First-principles data

Formula  Space group  System  Functional  Remark  Result
ZnH₄C₄O₄  C2/c  -  r²SCAN  -  highest polar LO phonon frequency 3096 cm-1
MgTaNbO6  P21212  -  r²SCAN  -  mass-specific isochoric heat capacity at 298 K 0.419 J/g·K
Zn₂PtO₄  Imma  300 K  r²SCAN  -  lattice contribution to the thermal conductivity along a within one grain of size 100 nm 7.1 W/m-K; lattice thermal conductivity κL of an individual 100 nm crystallite along the b axis 13 W/m-K; lattice thermal conductivity along the c axis within a single 100 nm grain 6.2 W/m-K
Y₄C₇  P2₁/c  mobile holes (h⁺)  r2SCAN + SOC  The undoped crystal's own electrons and holes change the coefficient by 10 μV/K or more up to 10¹⁹ per cm³ at 900 K, and the second set's often at heavier doping and lower temperature too. Those values hang on the gap, and on giving electrons and holes the same relaxation time. r2SCAN usually makes a gap too narrow. HSE06 gives these bands a gap of 1.19 eV  900 K Seebeck coefficient when doped to 1e+18 carriers per cubic centimeter 135 μV K⁻¹; 900 K Seebeck coefficient when doped to 1e+19 carriers per cubic centimeter 461 μV K⁻¹; 900 K Seebeck coefficient when doped to 1e+20 carriers per cubic centimeter 301 μV K⁻¹; 900 K Seebeck coefficient when doped to 1e+21 carriers per cubic centimeter 136 μV K⁻¹